Simulation summary

W₂N [I4₁/amd], free-standing (101) slab, 1.13 nm thick,, T = 300 K, J ∥ [010], thickness 18 atomic layers, W outermost on both faces, cuts 0.94 Å above the N/W layer beneath | RPBE on rescaled r²SCAN geometries (remark: not checked against measurements; functionals differ widely on its moments) | ballistic conductance per width: 6.66 G₀/nm | ballistic conductance per cross-sectional area: 0.453 ×10¹⁵ S/m² | ratio to the bulk's ballistic conductance per area: 0.513 | ratio to the bulk's conductivity (at the same constant relaxation time): 0.290 | share of the ballistic conductance in the majority spin channel: 51 %
amorphous In-Zn oxide (In:Zn = 1:1), Zn atom (bonded to 4 O; 3.83 Å from the defect) at interstitial H (charge -1; as a hydroxyl; nearest metals Zn at 2.6 Å, Zn at 2.6 Å, In at 2.7 Å, In at 2.7 Å and Zn at 3.0 Å) | r2SCAN (remark: not checked against measurements; a learned potential made the glass; it may ionize in a larger cell; metals trap two of the electrons, and in HSE06 such forms are almost never as stable as charge +1; includes a lasting rearrangement of the glass; without the cell's charged background, about 0.2 eV higher per unit of positive charge; with the core hole its sign may differ) | initial-state Zn 1s binding-energy shift (relative to its element's mean in the defect-free film): -0.05 eV | initial-state Zn 1s binding-energy shift (relative to the same atom without the defect): 0.01 eV
SiCl2 adsorbed on Si-terminated Mo3Si(110) precovered with 11.8 O per nm², 1.35 nm² cell | rev-vdW-DF2 (remark: the surface itself rearranges; the layer rearranges into a higher form than its reference, and a lower one may exist; the layer has a lower arrangement that the search missed) | net Bader charge on the adsorbate: 0.08 e | work function change on adsorption: -0.11 eV | highest harmonic wavenumber of the adsorbate: 550 cm-1
adsorbate-free Ru(0001), gain peak (mostly the C-O stretch of CO bonded to Ru) in the infrared difference spectrum (after less before, reacting groups only, field normal to the surface, 20 cm-1 line width) of the step CoCp(CO)2 → Co(C5H5)(CO)* + CO*, supercell cross-section 1.0 nm² | r²SCAN+rVV10 (remark: not checked against measurements; the product may have lower forms) | infrared intensity gained (per cell, as that of one line of the same height): 120 km/mol
gas-phase protolysis Ti(N(CH3)2)2Cl2 + N2H4 → Ti(N(CH3)2)(NH2NH)Cl2 + HN(CH3)2 | r²SCAN-D4//ωB97X-D3(BJ) (remark: the same calculation in ωB97M-V missed its lab check on transition metals' reaction enthalpies) | reaction enthalpy at 298 K: -23.5 kJ/mol
reaction W((CH3)3CN)2(N(CH3)2)2* → W((CH3)3CN)2(CH3NCH2)(N(CH3)2)* + H* on Si-terminated tetragonal WSi2(112) | harmonic transition-state theory on rev-vdW-DF2 (remark: this method missed its lab check on barriers) | log10 of the forward rate constant in s⁻¹ (200 °C): -3.4 | log10 of the forward rate constant in s⁻¹ (300 °C): -0.5 | log10 of the forward rate constant in s⁻¹ (400 °C): 1.6 | log10 of the backward rate constant in s⁻¹ (300 °C, per site at unit coverages): -2.1 | log10 of the reaction probability per collision from the gas (300 °C): 0.0
vacancy on the Si site near the Al₂O₃-on-4H-SiC(0001) interface, 3.3 Å inside 4H-SiC from interface 1, where its Si face (0001) meets Al₂O₃, site bonded to 4 C | HSE06 (remark: one site in one model; one charge is only metastable; this method missed its lab check) | transition level above valence band of 4H-SiC (-3/-4): 3.27 eV | transition level below conduction band of 4H-SiC (-3/-4): -0.14 eV | transition level above valence band of amorphous Al2O3 (-3/-4): 4.82 eV | transition level below conduction band of amorphous Al2O3 (-3/-4): 0.62 eV
amorphous indium gallium zinc oxide with an atomic ratio of In:Ga:Zn = 1:1:4, O atom (bonded to 4 Zn at 1.93 to 2.10 Å), melt-quench model no. 5, without defects | HSE06 on r²SCAN geometries (remark: such values missed their lab check; a learned potential made the glass) | quadrupole coupling C_Q of ¹⁷O: 2.68 MHz
rhombohedral AlLaO₃ [R3̄c], nearest-neighbor Hf(Al)–V(O) pair, charge +1, atom: Hf with 5 O at 2.01 to 2.03 Å, part of the defect | r2SCAN (remark: the vacancy's electrons may be shared out unevenly) | Bader charge of Hf (ground state): 1.84 e
amorphous In-Zn mixed oxide with a molar In-to-Zn ratio of 5:1, In atom (bonded to 5 O; to 6 O without the defect; 2.71 Å from the defect) at an O vacancy with one H 3.7 Å away (charge -1; as H on metal; the missing O was bonded to 3 In; the metals nearest to the vacant site are In at 1.9 Å, In at 2.0 Å, In at 2.4 Å, In at 2.7 Å and Zn at 4.0 Å) | r2SCAN (remark: not checked against measurements; a learned potential made the glass; the structure isn't a minimum in HSE06; it may ionize in a larger cell; metals trap two of the electrons, and in HSE06 such forms are almost never as stable as charge +1; without the cell's charged background, about 0.2 eV higher per unit of positive charge; with the core hole its sign may differ) | initial-state In 1s binding-energy shift (relative to its element's mean in the defect-free film): 0.24 eV | initial-state In 1s binding-energy shift (relative to the same atom without the defect): 0.20 eV
amorphous Si3N4 with 4.3 F and 4.3 NH per nm², O atom (bonded to H and C, and to Si of the surface; donating an H bond to N) of intact adsorbed EtOH, coverage 0.86 per nm² | PBEsol ΔSCF on r²SCAN+rVV10 geometries (remark: not checked against measurements; one small patch, and a learned potential made the glass; the surface is metastable, as it has a lower form) | core-level O 1s binding-energy shift (relative to O bonded to H and C in gaseous EtOH): -0.13 eV
aqueous cleavage of the In-O bond of In(OH)2(H2O)-OZn(OH)(H2O)2 (a cluster model of an oxide of In, Ga, Zn or Sn, such as IGZO or ITO) by F⁻, 3 extra explicit H2O, [etchant] = 1 M, incoming ligand coordinates to the metal first | r²SCAN-D4/SMD//B3LYP-D4 (remark: this method missed its lab check; the metal has fewer neighbors than in many solids, so may react far more easily than its film; the metal may hold too few waters; ωB97M-V's barriers on metals are below measured ones; forms with a further bridge, which can be much lower, were left out) | Gibbs energy barrier at 25 °C (largest rise from the reactants or any minimum reached first): 32.3 kJ/mol | log10 of the Eyring rate per bond in s⁻¹ (25 °C, 1 mol/L of etchant): 7.1
4H-SiC(0001) fully terminated by H on the top-layer Si atoms, one per atom, reaction Si-H* + ZnEt2 → Si-ZnEt* + C2H6 (ligand exchange on a hydrogen-ended surface), slab area 0.98 nm² per cell | transition-state theory on HSE06-D3(BJ)//r²SCAN+rVV10 with a CCSD(T) cluster correction (remark: not checked against measurements; on the hexagonally stacked one of this polytype's two terraces) | log10 of the rate constant of crossing the barrier in s⁻¹ (from the adsorbed state, 300 °C): -3.9 | log10 of the rate constant of crossing the barrier in s⁻¹ (from the adsorbed state, 400 °C): -1.4
HfZrO4 [Pc], W on Hf's site next to a vacancy of O, polar orthorhombic phase, Hf and Zr in alternate (001) planes, charge 0, spin 1, on the O site with 2 Hf and 2 Zr at a mean 2.19 Å, about C1 symmetry, nucleus: O with 1 Hf at 2.14 Å, 2 Zr at 2.15 to 2.21 Å and 1 W at 2.17 Å, 2.17 Å from the atom with the most spin | PBEsol on HSE06 geometries | isotropic ¹⁷O hyperfine coupling a: 2.73 MHz | axial ¹⁷O hyperfine coupling b (A∥ = a + 2b): 1.57 MHz | quadrupole coupling eQVzz/h of ¹⁷O: -2.93 MHz | net spin on the atom (in its Voronoi cell): 0.061 electrons
N on O's site near the interface of amorphous SiO2 on amorphous InGaZnO4 (model 2), 1.5 Å into the amorphous InGaZnO4 from interface 1 | TASK (remark: one site in one model; includes a wider rearrangement of the stack; an unsure charge correction; the same calculation in HSE06 missed its lab check) | transition level above valence band of amorphous InGaZnO4 (+5/+1): 1.07 eV
P on In's site near the interface of Al2O3 on In-terminated InP(001), 0.9 Å into the InP from interface 1, the upper cation-terminated (001) face of InP against Al2O3, at a site bonded to 2 O + 2 P | HISS (remark: one site in one model; includes a wider rearrangement of the stack; a charge may be bound only by the small cell; the same calculation in HSE06 missed its lab check) | effective correlation energy U (charge +1): -0.52 eV
defect complex V_O + 2 F near the heterointerface of a monoclinic HfO₂(001) film on amorphous SiO₂, 0.6 angstroms inside the SiO₂ (amorphous) from interface 1 | HSE06 (remark: one site in one model) | net spin moment (charge state 0): 0.00 μB
a bilayer of HfSSe (Se-Hf-S from the bottom) on HfSSe (S-Hf-Se from the bottom) in AbC BcA stacking, sites lettered from the bottom, anions in capitals | optB86b-vdW (remark: not checked against measurements) | calculated band gap: 0.6 eV
unfunctionalized (0001) face of hexagonal La₂O₃, F atom (in F5Mo; bonded to Mo, and to 2 La of the surface; F-Mo 2.07 Å, F-surface La 2.70 to 2.71 Å) of reacted MoF6 (split into F5MoO (with O from the slab, on La) and F (on La)), surface coverage 0.83 nm⁻² | r²SCAN ΔSCF on r²SCAN+rVV10 geometries (remark: its lab check passed, but had no case like this; other products may be lower; a little less sure, as it converged slowly) | core-level F 1s binding energy (from the vacuum level of the adsorbate-free surface, calibrated to one measured line): 689.67 eV
monoclinic ZrO₂ [P2₁/c], In(Zr) defect, charge 0, spin 1/2, about C1 symmetry, nucleus: Zr with 7 O at 2.09 to 2.20 Å, 2.09 Å from the atom with the most spin | r²SCAN on HSE06 geometries (remark: a lower, rearranged state exists; the isotropic part is numerically unsure by about 3 MHz; the isotropic part lacks core polarization; in a test radical the isotropic part was over 25% off the all-electron value) | isotropic ⁹¹Zr hyperfine coupling a: 11.8 MHz
α-Al₂O₃, nearest-neighbor Mg(Al)–Zn(Al) pair, charge -1, spin 1/2, about C1 symmetry, nucleus: Zn with 6 O at 1.92 to 2.13 Å, part of the defect, 2.08 Å from the atom with the most spin | DD-PBE0 on HSE06 geometries (remark: HSE06, which gave the structure, may spread the hole too far; the isotropic part lacks core polarization) | isotropic ⁶⁷Zn hyperfine coupling a: -54.2 MHz | axial ⁶⁷Zn hyperfine coupling b (A∥ = a + 2b): 12.8 MHz
ordered In₀.₂₅Al₀.₇₅As [P4̄3m], Bᵢ defect, atomically ordered alloy | HSE06 (remark: a charge may not be stable; a lower state may be missing; this method missed its lab check) | transition level above valence band (+3/+1): 0.08 eV | transition level below conduction band (+3/+1): 2.07 eV
SiICH₃ on a tetragonal MoSi₂(110) surface terminated by both Mo and Si atoms | rev-vdW-DF2 (remark: this method missed its lab check; some starts fell apart, so it may be short-lived) | formation energy (against CH4(g), SiH4(g), HI(g) and H2(g)): -1.86 eV
bare Rh(111) substrate, ordered monolayer of the phosphonic acid C6H7O3P (R-PO(OH)2 → RPO3* + H2, R = phenyl) | optB88-vdW on rev-vdW-DF2 geometries (remark: not checked against measurements; a small difference, which magnifies errors) | reaction energy per added molecule (on going from 3.22 to 4.02 per nm², negative if favourable): -1.8 eV | reaction energy per added molecule (on going from 4.02 to 4.60 per nm², negative if favourable): -1.0 eV